First-principles data

Within ωB97M-V//r²SCAN+rVV10, W(CO)6 on clean Si(100)-p(2×2) with buckled dimers (coverage 0.85 per nm², intact) (remark: the same calculation in r2SCAN+rVV10 missed its lab check; at best metastable, as a reacted form is lower in r2SCAN+rVV10) is found to have an adsorption energy (negative if bound) of -0.85 eV. Sr3Ti2O7 (Ruddlesden-Popper) ((001) film at 0% biaxial strain, space group I4/mmm, the ideal Ruddlesden-Popper cell's axes a ≤ b) was studied in LDA (remark: not checked against measurements), where its lattice constant a equals 3.850 Å, its lattice constant b equals 3.850 Å, its lattice constant c equals 20.031 Å, its volume per formula unit equals 148.43 Å³ and its mean bond angle at the anions that join octahedra equals 178.5 degrees. a free-standing HfO2 slab (parent phase: polar orthorhombic Pca21, orientation: (011), cation layers: 8) (polar axis c, at +3% biaxial strain, with 1 × (OH⁻ added on the positive face and H⁺ added on the negative face) per 39 Å² cell) was studied in HSE06 on r²SCAN+rVV10 geometries (remark: not checked against measurements), where its surface energy (mean of both faces, relative to the equally strained crystal and free H2O at 0 K) equals 1.16 J/m², its energy relative to the bulk monoclinic (P21/c) phase without strain and free H2O at 0 K equals 490.6 meV per cation and its energy of the equally strained crystal that it was cut from relative to the bulk monoclinic (P21/c) phase without strain equals 132.7 meV per cation. Within ωB97X-D3(BJ), gaseous ReO2(OH) (name: hydroxodioxorhenium) is found to have a zero-point energy of 0.528 eV, a lowest harmonic wavenumber of 140 cm-1 and a highest harmonic wavenumber of 3908 cm-1. a free-standing ZrO2 slab (parent phase: polar orthorhombic Pca21, orientation: (101), cation layers: 8) (polar axis c, with 3 × (O added as a peroxide) on each face per 37 Å² cell) was studied in r²SCAN+rVV10 (remark: not checked against measurements), where its energy of the crystal that it was cut from relative to the bulk monoclinic (P21/c) phase equals 34.8 meV per cation, its vacuum level at the polarization's positive face minus that at its negative face equals -1.95 eV and its change in ionisation energy from the bare film (from the bulk band edge, mean of both faces) equals 1.26 eV. The reaction O-H* + MoCl5 → O-MoCl4* + HCl at a full inhibitor layer of butyltrihydroxysilane (bound by Si(nBu)(OH)3 + H* → SiC4H11O2* + H2O; 2.8 per nm²), less one molecule per cell, on amorphous SiO2 with 4.1 OH/nm² (1.45 nm² cell) was studied in r²SCAN+rVV10 (remark: not checked against measurements; one patch of a glass that a learned potential made; the slab has a lower form), where its transition-state energy (relative to the separated reactants) equals -0.16 eV, its activation barrier (from the adsorbed state) equals 1.24 eV, its shift of the transition-state energy by the inhibitor (inhibited less uninhibited surface, each at its best site) equals 0.25 eV, its reaction energy (from the separated reactants to the adsorbed products) equals -0.39 eV and its reaction energy (from the separated reactants to the separated products) equals 0.10 eV. Within DD-r²SCAN, As replacing Si in β-trisilicon tetranitride (P63/m) (net spin 0 μB at charge +1 and 1 μB at charge 0) (remark: one charge is never the lowest (negative U)) is found to have a mass-weighted displacement ΔQ between the charge states (+1/0) of 2.10 amu^½ Å and a largest displacement of an atom between the charge states (+1/0) of 0.23 Å. Within r²SCAN with spin–orbit coupling, SnTa3S6 (P63/mcm) (r2SCAN structure) is found to have a mean Fermi velocity of 4.22 ×10⁵ m/s. Within DD-r²SCAN, As on O's site in β-Ga2O3 (C2/m) (on the O site with 3 Ga neighbours at a mean 1.91 Å, net spin 0 μB at charge +3 and 1 μB at charge +2, in a metastable form at charge +3) (remark: it has rearranged away from the named sites; a lower electronic state was found; one charge is never the lowest (negative U); the carrier changes its orbital on the way; such barriers missed their lab check, and real ones can be far lower) is found to have a Marcus capture barrier (electron capture at charge +3) of 0.01 eV. a bilayer of WSSe (S-W-Se from the bottom) on WSSe (Se-W-S from the bottom) midway between AbA BcB and AbA CaC stacking (sites lettered from the bottom, anions in capitals, in an applied vertical field D/ε0, positive upward, atoms held fixed) was studied in LDA (remark: not checked against measurements), where its energy relative to AbA BcB stacking at 2 V/nm equals 18.28 meV per unit cell. Within r²SCAN+rVV10//rev-vdW-DF2, the reaction CH3CCH* → CH3CC* + H* on Al/Sc-terminated Al3Sc(111) (remark: not checked against measurements) is found to have a reaction energy (each species adsorbed separately) of 0.22 eV. Within r²SCAN ΔSCF on r²SCAN+rVV10 geometries, a C atom (bonded to 4 C) of intact adsorbed tBuCOOH on 0.5 ML O(3-fold hollow)/Mo(110)-(2×1) (coverage 0.89 per nm²) (remark: not checked against measurements; the hole is probably overscreened in this small cell) is found to have a core-level C 1s binding-energy shift (relative to C bonded to 4 C in gaseous tBuCOOH, after adding the adsorbate-free surface's work function) of -0.33 eV and a final-state (screening) part of the C 1s shift (relative to C bonded to 4 C in gaseous tBuCOOH, after adding the adsorbate-free surface's work function) of -1.55 eV. The reaction Si-C + HBr → Si-Br + H-C of one molecule with one Si-C bond in Si36N22C28H54 model of a-SiCN:H at 39 at% H (at one 1.91 Å bond picked as typical, with the attacked Si bonded to 1 N and 3 C, and the leaving C to 4 Si at angles of 99°, 102° and 108° to the bond) was studied in r²SCAN+rVV10 (remark: this method missed its lab check on reaction energies; the glass is a bond-switching model; the molecule splits at another bond first), where its reaction energy (from the free gas and the empty glass, negative if favourable) equals 0.39 eV. polar orthorhombic (Pca21) Hf0.5Zr0.5O2 with Si on 6.25% of the cation sites (clamped to the polar phase's (111) plane at -1% biaxial strain, in its own lowest orientation, one quasi-random Hf15Zr15Si2O64 cell) was studied in r2SCAN (remark: not checked against measurements), where its shortest edge of the pseudocubic cell equals 5.000 Å, its middle edge of the pseudocubic cell equals 5.036 Å and its longest edge of the pseudocubic cell equals 5.306 Å. Within r²SCAN + Landauer transport, the Σ19 (532)[-111] symmetric tilt grain boundary in fcc Au (remark: this method missed its lab check) is found to have a specific resistance of 0.245 fΩ m², a mean electron reflection probability of 17.6 % and a Landauer conductance per area of 0.7185 ×10¹⁵ S/m². The reaction MoO2Cl* + H2 → MoHO2* + HCl on amorphous MoO3 with 4.1 OH per nm² (a model of molybdenum's native oxide), carrying the product of O-H* + MoO2Cl2 → O-MoO2Cl* + HCl (1.46 nm² cell) was studied in r²SCAN+rVV10 (remark: not checked against measurements; one patch of a glass that a learned potential made; the precursor's own reaction is doubtful), where its reaction energy (from the separated reactants to the adsorbed products) equals 0.92 eV, its reaction energy (from the separated reactants to the separated products) equals 1.28 eV, its reaction energy (from the separated reactants to the separated products, with the surface annealed) equals 1.09 eV and its desorption energy of the gaseous product equals 0.36 eV. an adlayer of Cp on Pt(111) (1.69 nm² cell) was studied in r²SCAN+rVV10//rev-vdW-DF2 (remark: not checked against measurements), where its mean formation energy per adsorbate (0.6 per nm², against CH4(g) and H2(g)) equals 4.23 eV, its mean formation energy per adsorbate (1.2 per nm², against CH4(g) and H2(g)) equals 4.34 eV, its mean formation energy per adsorbate (1.8 per nm², against CH4(g) and H2(g)) equals 4.45 eV, its mean formation energy per adsorbate (2.4 per nm², against CH4(g) and H2(g)) equals 4.59 eV, its mean formation energy per adsorbate (3.0 per nm², against CH4(g) and H2(g)) equals 4.96 eV and its mean formation energy per adsorbate (4.1 per nm², against CH4(g) and H2(g)) equals 5.54 eV. the reaction Ru(C2H5)Cp(CO)2* → Ru(CH3CH)Cp(CO)2* + H* on Ru(0001) precovered with 10.1 H per nm² (1.59 nm² cell) was studied in optB88-vdW//rev-vdW-DF2 (remark: the same calculation in rev-vdW-DF2 missed its lab check on clean surfaces' barriers; the search may have missed a lower arrangement of the layer; further bonds break past the saddle), where its activation barrier from the adsorbed reactant equals 0.49 eV, its energy of the transition state relative to the gas-phase reactant equals -1.89 eV and its energy of the transition state less that on the clean surface, both relative to the gas equals 0.41 eV. An interstitial N atom in α-diarsenic triselenide was studied in HSE06 (remark: a further charge may be stable; a lower state may be missing; this method missed its lab check), where its highest stable charge equals 0.00 e and its lowest stable charge equals -1 e. regular O site near the interface between amorphous InGaZnO4 and amorphous SiO2 on top of it, model 2 (6.4 Å into the amorphous InGaZnO4 from interface 2, total charge +1, reaction: O-H → H on another O, sought towards the channel's middle) was studied in r²SCAN + transition-state theory with a kT/h prefactor (remark: one path at one site in one model; may include a change elsewhere in the stack; the products have a lower arrangement; not checked against measurements), where its log10 of the zero-point-corrected reverse rate per second (at 125 °C) equals 8.1 and its log10 of the zero-point-corrected reverse rate per second (at 400 °C) equals 10.3. cyclo[C(CHCH)CHCHCHCH](ads) + O(ads) → cyclo[C(CHC)CHCHCHCH](ads) + OH(ads) on Ni(111) was studied in harmonic transition-state theory on RPBE//rev-vdW-DF2, where its log10 of the forward rate constant in s⁻¹ (200 °C, per site at unit coverages) equals -0.3, its log10 of the forward rate constant in s⁻¹ (300 °C, per site at unit coverages) equals 2.0, its log10 of the forward rate constant in s⁻¹ (400 °C, per site at unit coverages) equals 3.7 and its log10 of the backward rate constant in s⁻¹ (300 °C, per site at unit coverages) equals 3.6. Within LAK on r²SCAN geometries, an O atom (bonded to 2 In, 1 Ga and 1 Zn; 3.86 Å from the defect) at interstitial H (charge -1; as a hydroxyl; nearest metals Ga at 2.4 Å, In at 2.6 Å, In at 2.6 Å, In at 2.6 Å and In at 2.9 Å) in amorphous In-Ga-Zn-O (In:Ga:Zn = 2:2:1) (remark: such values missed their lab check; a learned potential made the glass; it may ionize in a larger cell; metals trap two of the electrons, and in HSE06 such forms are almost never as stable as charge +1) is found to have a quadrupole coupling C_Q of ¹⁷O of 1.98 MHz. the gas-phase dissociative electron attachment e⁻ + Sn(O)Me2 → SnMe2⁻ + O was studied in r²SCAN-D4//ωB97X-D3(BJ) (remark: not checked against measurements), where its thermochemical threshold energy at 0 K equals 2.91 eV. gaseous Al(CH3)2Cp (10 Pa in 100 Pa of N2) was studied in unimolecular rate theory on r²SCAN-D4//PBE0-D3(BJ) (remark: the same calculation in ωB97M-V missed its lab check on main-group rates), where its log10 of an upper bound on the total one-step unimolecular decomposition rate in s⁻¹ (100 °C) equals -23.4, its log10 of an upper bound on the total one-step unimolecular decomposition rate in s⁻¹ (200 °C) equals -14.6, its log10 of an upper bound on the total one-step unimolecular decomposition rate in s⁻¹ (300 °C) equals -8.8, its log10 of an upper bound on the total one-step unimolecular decomposition rate in s⁻¹ (400 °C) equals -4.7 and its temperature at which an upper bound on the total one-step unimolecular decomposition rate reaches 0.01 s⁻¹ equals 485 °C. Within scalar-relativistic ωB97M-V, a single gas-phase pair of neutral He and Co atoms (lowest electronic state found, classical scattering by the repulsive part of the potential, by centre-of-mass energy) (remark: not checked against measurements) is found to have a momentum-transfer cross section (at 100 eV) of 1.13 Å², a momentum-transfer cross section (at 300 eV) of 0.549 Å², a momentum-transfer cross section (at 1000 eV) of 0.221 Å² and a momentum-transfer cross section (at 3000 eV) of 0.0777 Å². Within detailed balance with unit sticking on rev-vdW-DF2, CH3CH2CH2CH3 adsorbed on Si-terminated HfSi(210) (axes b < c < a) (remark: this method missed its lab check on binding energies) is found to have a log10 of the desorption rate constant in s⁻¹ (200 °C) of 10.6, a log10 of the desorption rate constant in s⁻¹ (300 °C) of 11.5 and a log10 of the desorption rate constant in s⁻¹ (400 °C) of 12.0. Within optB88-vdW//r²SCAN+rVV10, bis(tert-butylimido)bis(dimethylamido)molybdenum adsorbed on a full inhibitor layer of ethanol (bound by EtOH + OH* → C2H5O* + H2O; 5.4 per nm²), less one molecule per cell, on amorphous Al2O3 with 7.2 OH/nm² (1.11 nm² cell) (remark: not checked against measurements; crowded by its periodic images; one patch of a glass that a learned potential made; the slab has a lower form) is found to have a molecular adsorption energy (negative if bound) of -1.38 eV. 5-atom Ru cluster on the Cu(111) surface (unreacted with the surface) was studied in PBEsol (remark: the same calculation in r2SCAN+rVV10 missed its lab check; its magnetic state differs between methods), where its energy of the heaped or upright form less the flat-lying form equals -0.12 eV. Within harmonic transition-state theory on rev-vdW-DF2, *Nb(CO)4 → *Nb(CO)3 + *CO on the Si-terminated (10-12) facet of NbSi2 (remark: this method missed its lab check on barriers) is found to have a log10 of the backward rate constant in s⁻¹ (300 °C, per site at unit coverages) of 4.1. Within rev-vdW-DF2, the reaction H2O* + O* → 2 OH* on Si-terminated hexagonal MoSi2(10-11) (remark: not checked against measurements) is found to have a reaction energy (each species adsorbed separately) of -0.88 eV. the dissociation of rearranged ScH2(NH2)⁺ into ScH(NH2) and H⁺ in the gas phase was studied in ωB97M-V//ωB97X-D3(BJ) (remark: not checked against measurements), where its dissociation energy at 0 K equals 9.74 eV. the gas-phase dissociative ionization e⁻ + Mo(PMe3)2 → Mo(PMe3)⁺ + PMe3 + 2 e⁻ was studied in B2GP-PLYP-D3(BJ)//ωB97X-D3(BJ) (remark: not checked against measurements), where its thermochemical threshold energy at 0 K equals 6.04 eV.